{"compound": "oxidative addition CuCl(g) + SiH4(g) → CuH(SiH3)Cl(g)", "method": "PBE0-D3(BJ) on a saddle from the learned potential OrbMol-v2", "remark": "not checked against measurements; DFT didn't confirm this saddle", "transition-state electronic energy relative to the separated reactants (triplet path) [kJ/mol]": 294.4}
{"compound": "silyl-transfer reaction MoCl4 + Si2H6 → Mo(SiH3)Cl3 + SiH3Cl in the gas phase", "method": "PBE0-D3(BJ) on a saddle from the learned potential OrbMol-v2", "remark": "not checked against measurements; DFT didn't confirm this saddle", "transition-state electronic energy relative to the separated reactants (triplet path) [kJ/mol]": 88.4}
{"compound": "oxidative addition Ru(C6H6)(g) + H2(g) → RuH2(C6H6)(g)", "method": "ωB97M-V on a saddle from the learned potential OrbMol-v2", "remark": "not checked against measurements; DFT didn't confirm this saddle", "electronic energy of the singlet transition state relative to the separated reactants [kJ/mol]": 33.4, "transition-state electronic energy relative to the separated reactants (triplet path, step 1 of 2) [kJ/mol]": -8.1}
{"compound": "ligand-exchange pathway from RhCl3 + Si2H6 to RhHCl2 + SiH3SiH2Cl in the gas phase", "method": "r2SCAN-D4 on a saddle from the learned potential OrbMol-v2", "remark": "not checked against measurements; DFT didn't confirm this saddle; a ground state's spin is unsure", "electronic energy of the singlet transition state relative to the separated reactants [kJ/mol]": -154.3}
{"compound": "gas-phase abstraction Pt(MeCp)(CH3)3 + Cl → Pt(MeCp)(CH2)(CH3)2 + HCl", "method": "r2SCAN-D4 on a saddle from the learned potential OrbMol-v2", "remark": "not checked against measurements; DFT didn't confirm this saddle", "saddle-point electronic energy relative to the reactant asymptote on the doublet potential energy surface [kJ/mol]": -71.6}
{"compound": "gas-phase oxidative addition Ru(PhEt) + H2 → RuH2(PhEt)", "system": "PhEt: ethylbenzene", "method": "PW6B95-D3(BJ) on a saddle from the learned potential OrbMol-v2", "remark": "not checked against measurements; DFT didn't confirm this saddle", "transition-state electronic energy relative to the separated reactants (triplet path, step 1 of 2) [kJ/mol]": -13.5}
{"compound": "PtF5 + HF abstraction channel of the gas-phase H + PtF6 reaction", "method": "ωB97M-V on a saddle from the learned potential OrbMol-v2", "remark": "not checked against measurements; DFT didn't confirm this saddle; strong spin-orbit coupling is left out", "saddle-point electronic energy relative to the reactant asymptote on the doublet potential energy surface [kJ/mol]": 4.2}
{"compound": "the gas-phase oxidative addition CuCl + CH3OH → CuH(CH3O)Cl", "method": "PW6B95-D3(BJ) on a saddle from the learned potential OrbMol-v2", "remark": "not checked against measurements; DFT didn't confirm this saddle", "electronic energy of the singlet transition state relative to the separated reactants [kJ/mol]": 124.3}
{"compound": "oxidative addition Ir(CH2CHCH2)(CO)2(g) + H2(g) → IrH2(CH2CHCH2)(CO)2(g)", "method": "PW6B95-D3(BJ) on a saddle from the learned potential OrbMol-v2", "remark": "not checked against measurements; DFT didn't confirm this saddle", "electronic energy of the transition structure in step 2 of the 2-step singlet mechanism referenced to the isolated reactants [kJ/mol]": 32.1}
{"compound": "the gas-phase oxidative addition Pt(CH3)2 + CH4 → PtH(CH3)3", "method": "PBE0-D3(BJ) on a saddle from the learned potential OrbMol-v2", "remark": "not checked against measurements; DFT didn't confirm this saddle", "electronic energy of the singlet transition state relative to the separated reactants [kJ/mol]": 60.8}
{"compound": "insertion TiCl4(g) + SiF2(g) → Ti(SiClF2)Cl3(g)", "method": "r2SCAN-D4 on a saddle from the learned potential OrbMol-v2", "remark": "not checked against measurements; DFT didn't confirm this saddle", "electronic energy of the singlet transition state relative to the separated reactants [kJ/mol]": -12.9}
{"compound": "the gas-phase addition MoO2Br2 + NH3 → Mo(NH2O)(OH)Br2", "method": "PBE0-D3(BJ) on a saddle from the learned potential OrbMol-v2", "remark": "not checked against measurements; DFT didn't confirm this saddle", "electronic energy of the singlet transition state relative to the separated reactants [kJ/mol]": 327.1}
{"compound": "the gas-phase abstraction MoOF4 + H → MoOF3 + HF", "method": "PBE0-D3(BJ) on a saddle from the learned potential OrbMol-v2", "remark": "not checked against measurements; DFT didn't confirm this saddle", "saddle-point electronic energy relative to the reactant asymptote on the doublet potential energy surface [kJ/mol]": 63.7}
{"compound": "Ta(CH3)3Cl + HCl abstraction channel of the gas-phase H + Ta(CH3)3Cl2 reaction", "method": "PBE0-D3(BJ) on a saddle from the learned potential OrbMol-v2", "remark": "not checked against measurements; DFT didn't confirm this saddle; strong spin-orbit coupling is left out", "saddle-point electronic energy relative to the reactant asymptote on the doublet potential energy surface [kJ/mol]": -13.0}
{"compound": "gas-phase oxidative addition RhCp + CH4 → RhH(CH3)Cp", "method": "PW6B95-D3(BJ) on a saddle from the learned potential OrbMol-v2", "remark": "not checked against measurements; DFT didn't confirm this saddle", "transition-state electronic energy relative to the separated reactants (triplet path, step 1 of 2) [kJ/mol]": 246.0}
{"compound": "gas-phase oxidative addition Ir(MeCp) + CH4 → IrH(MeCp)(CH3)", "method": "PW6B95-D3(BJ) on a saddle from the learned potential OrbMol-v2", "remark": "not checked against measurements; DFT didn't confirm this saddle; strong spin-orbit coupling is left out", "transition-state electronic energy relative to the separated reactants (triplet path, step 1 of 2) [kJ/mol]": -0.8}
{"compound": "formation of SiHCl2 and H2O from SiH2Cl2 and OH via gas-phase abstraction", "method": "r2SCAN-D4 on a saddle from the learned potential OrbMol-v2", "remark": "not checked against measurements; DFT didn't confirm this saddle", "saddle-point electronic energy relative to the reactant asymptote on the doublet potential energy surface [kJ/mol]": -15.2}
{"compound": "the gas-phase abstraction Al(CH3)2Cl + SiCl3 → Al(CH3)2 + SiCl4", "method": "r2SCAN-D4 on a saddle from the learned potential OrbMol-v2", "remark": "not checked against measurements; DFT didn't confirm this saddle", "saddle-point electronic energy relative to the reactant asymptote on the doublet potential energy surface [kJ/mol]": 0.3}
{"compound": "gas-phase protolysis ScCp3 + HCl → ScCp2Cl + CpH", "method": "PBE0-D3(BJ) on a saddle from the learned potential OrbMol-v2", "remark": "not checked against measurements; DFT didn't confirm this saddle", "electronic energy of the singlet transition state relative to the separated reactants [kJ/mol]": -3.1}
{"compound": "ligand-exchange pathway from MoI4 + Al(CH3)3 to Mo(CH3)I3 + Al(CH3)2I in the gas phase", "method": "PBE0-D3(BJ) on a saddle from the learned potential OrbMol-v2", "remark": "not checked against measurements; DFT didn't confirm this saddle", "transition-state electronic energy relative to the separated reactants (triplet path) [kJ/mol]": -33.7}
{"compound": "the gas-phase addition RuO4 + NH3 → RuO3(NH2)(OH)", "method": "PW6B95-D3(BJ) on a saddle from the learned potential OrbMol-v2", "remark": "not checked against measurements; DFT didn't confirm this saddle", "electronic energy of the singlet transition state relative to the separated reactants [kJ/mol]": 139.3}
{"compound": "gas-phase protolysis RhCp(CO)2 + HCl → RhCl(CO)2 + CpH", "method": "r2SCAN-D4 on a saddle from the learned potential OrbMol-v2", "remark": "not checked against measurements; DFT didn't confirm this saddle", "electronic energy of the singlet transition state relative to the separated reactants [kJ/mol]": 64.9}
{"compound": "the gas-phase oxidative addition Ir(EtCp) + CH4 → IrH(EtCp)(CH3)", "method": "r2SCAN-D4 on a saddle from the learned potential OrbMol-v2", "remark": "not checked against measurements; DFT didn't confirm this saddle; strong spin-orbit coupling is left out", "transition-state electronic energy relative to the separated reactants (triplet path, step 1 of 2) [kJ/mol]": 7.7}
{"compound": "vapor-phase exchange reaction of InF3 with SiH3N(CH3)2 yielding In(N(CH3)2)F2 and SiH3F", "method": "r2SCAN-D4 on a saddle from the learned potential OrbMol-v2", "remark": "not checked against measurements; DFT didn't confirm this saddle", "electronic energy of the singlet transition state relative to the separated reactants [kJ/mol]": -100.2}
{"compound": "the gas-phase silylation Ir(CH2CHCH2)(CO)3 + Si2H6 → Ir(SiH3)(CO)3 + SiH3CH2CHCH2", "method": "PBE0-D3(BJ) on a saddle from the learned potential OrbMol-v2", "remark": "not checked against measurements; DFT didn't confirm this saddle", "electronic energy of the transition structure in step 1 of the 2-step singlet mechanism referenced to the isolated reactants [kJ/mol]": 69.7}
{"compound": "the gas-phase abstraction Si2H6 + Br → SiH3SiH2 + HBr", "method": "PW6B95-D3(BJ) on a saddle from the learned potential OrbMol-v2", "remark": "not checked against measurements; DFT didn't confirm this saddle", "saddle-point electronic energy relative to the reactant asymptote on the doublet potential energy surface [kJ/mol]": -17.1}
{"compound": "formation of ScCl2 and SiCl4 from ScCl3 and SiCl3 via gas-phase abstraction", "method": "r2SCAN-D4 on a saddle from the learned potential OrbMol-v2", "remark": "not checked against measurements; DFT didn't confirm this saddle", "saddle-point electronic energy relative to the reactant asymptote on the doublet potential energy surface [kJ/mol]": -34.4}
{"compound": "oxidative addition MoBr4(g) + SiH4(g) → MoH(SiH3)Br4(g)", "method": "PW6B95-D3(BJ) on a saddle from the learned potential OrbMol-v2", "remark": "not checked against measurements; DFT didn't confirm this saddle", "electronic energy of the singlet transition state relative to the separated reactants [kJ/mol]": 86.5}
{"compound": "the gas-phase silylation NbBr5 + Si2H6 → Nb(SiH3)Br4 + SiH3Br", "method": "ωB97M-V on a saddle from the learned potential OrbMol-v2", "remark": "not checked against measurements; DFT didn't confirm this saddle", "electronic energy of the singlet transition state relative to the separated reactants [kJ/mol]": 113.7}
{"compound": "gas-phase abstraction MoH2Cp2 + H → MoHCp2 + H2", "method": "ωB97M-V on a saddle from the learned potential OrbMol-v2", "remark": "not checked against measurements; DFT didn't confirm this saddle", "saddle-point electronic energy relative to the reactant asymptote on the doublet potential energy surface [kJ/mol]": -13.6}
{"compound": "the gas-phase ligand exchange Rh(hfac)(CO)2 + Al(CH3)3 → Rh(CH3)(CO)2 + Al(hfac)(CH3)2", "system": "hfac: hexafluoroacetylacetonate", "method": "PBE0-D3(BJ) on a saddle from the learned potential OrbMol-v2", "remark": "not checked against measurements; DFT didn't confirm this saddle", "electronic energy of the transition structure in step 2 of the 2-step singlet mechanism referenced to the isolated reactants [kJ/mol]": -76.0}
{"compound": "ligand-exchange pathway from SiHCl3 + Zn(C2H5)2 to SiCl3CH2CH3 + ZnH(C2H5) in the gas phase", "method": "r2SCAN-D4 on a saddle from the learned potential OrbMol-v2", "remark": "not checked against measurements; DFT didn't confirm this saddle", "electronic energy of the singlet transition state relative to the separated reactants [kJ/mol]": 242.8}